Calculated properties

CuGa₂O₄ (space group Imma) / r2SCAN+U / cell volume per atom: 10.3 Å3/atom
Mg₁₃Sn₃B₇ (space group P3̄) / DFT-r2SCAN / cell volume per atom: 17.0 Å3/atom